First-principles data

According to DFT-HSE06, TiWNi2Si2(010) (P21/m) (3.6 Å film) (remark: doubtful: it includes the strain energy of another functional's geometry) has a surface formation energy of 2.48 J m-2.

At the DFT-PBEsol level, CaY2In9 (P4/mmm) shows a near-Fermi-level density of states (DOS, window half-width ≈ 0.4 eV) of 0.451 states/eV per atom.

According to OFR2, a vanadium-on-Si substitution in TaSi2 (P3212) (1 in 18) (remark: doubtful: it includes the strain energy of another functional's geometry) has a substitutional energy of 1.25 eV.

According to DFT-HSE06, a neutral Ga vacancy in YGa2AlN4 (Pmm2) (32-atom cell, from the pure elements) has a defect formation enthalpy ΔHf of 6.73 eV.

According to optPBE-vdW, Sc3ZrO (Cm) has a V/N of 19.2 A^3/atom.

According to DFT-PBEsol, a Co-on-Al substitution (next to 8 Al and 4 Mn) in Mn5Al8 (R3m) (1 in 16) (remark: doubtful) has a unit-cell edge length a of 12.38 angstrom, a c of 7.627 angstrom, an average distance from the dopant site to its 12 nearest neighbors of 2.563 angstrom and a volume change per atom of -1.307 %.

At the optB88-vdW level, Pb2SSe(110) (I41/amd) (8.5 Å film) shows an electron affinity (EA) of 3.50 eV.

According to DD-RSH-CAM, PbTa2V2O11 (R-3m) has a median energy of optical excitations of 8.911 eV.

According to r2SCAN+rVV10, a sheet of 2H-CdI2 (3 layers) has an energy of cleavage of 0.20 J m-2.

At the DFT-HSE06 level, Mg substituting for Al in MnAl (Pm-3m) (1 in 16) shows a near-Fermi-level density of states (DOS, window half-width ≈ 0.4 eV) of 0.311 states/eV per atom, a spin polarization around the Fermi energy of -48.02 %, a total magnetic moment per cell of 59.79 Bohr magnetons and a largest local magnetic moment (spin contribution) of 3.963 Bohr magnetons.

At the optB88-vdW level, a Hf-on-Zr substitution in ZrCu5 (P6/mmm) (1 in 6) (remark: doubtful: it includes the strain energy of another functional's geometry) shows a substitutional energy of 0.10 eV.

At the DFT-r2SCAN level, Tl2CO3 (C2/m) shows an E_form of -1.24 eV atom⁻¹. As measured, Tl2CO3 (C2/m) has a formation enthalpy of -700 kJ/mol (298 K).

At the DFT-r2SCAN level, Zn4HgSeTe4 (P1) shows a hole effective mass (harmonic mean over directions) of 0.204 m_e and a mixing enthalpy with respect to I-4 Zn5SeTe4 and I-4 Hg5SeTe4 of 4.630 meV/atom.

According to r2SCAN+D3(BJ)-ATM, In4Al7GeP12 (P1) (close pair) (remark: doubtful: the reference from which the result counts may be unsound) has an E_int of the pair (< 0 for attraction) of -0.320 eV.

According to DFT-r2SCAN, HfTaC2(110) (P4/nmm) (11.3 Å film) has a computed bandgap energy of 0.00 eV.

According to DFT-r2SCAN, Hf2CrN3(001) (I4/mmm) (19.7 Å film) has a near-Fermi-level density of states (DOS, window half-width ≈ 0.2 eV) of 0.257 states/eV per atom, a spin polarization around the Fermi energy of 8.96 % and a largest local magnetic moment (spin contribution) of 2.850 Bohr magnetons.